DFT results

- a-InGaZnO$_4$ cooled at a rate of 3 × 10¹² K/s, In atom (bonded to 6 O; 3.35 Å from the defect) at an O vacancy holding two H (charge 0; as two H on metals; the missing O was bonded to 2 In, 1 Ga and 1 Zn; nearest metals Ga at 1.7 Å, Zn at 2.0 Å, In at 2.2 Å, In at 2.6 Å and Zn at 3.3 Å): r2SCAN (remark: such values missed their lab check, which had only other elements; a learned potential made the glass) ¹¹⁵In nuclear quadrupole coupling constant (C_Q) 363 MHz, quadrupole asymmetry parameter η 0.26
- a-InGaZnO (In:Ga:Zn = 2:2:1), In atom (bonded to 6 O; to 5 O without the defect; 2.86 Å from the defect) at interstitial H (charge -1; as a hydroxyl; nearest metals Ga at 2.7 Å, In at 2.7 Å, In at 2.8 Å, In at 2.9 Å and In at 3.1 Å): r2SCAN (remark: such values missed their lab check, which had only other elements; a learned potential made the glass; metals trap two of the electrons, and in HSE06 such forms are almost never as stable as charge +1) ¹¹⁵In nuclear quadrupole coupling constant (C_Q) -208 MHz, quadrupole asymmetry parameter η 0.46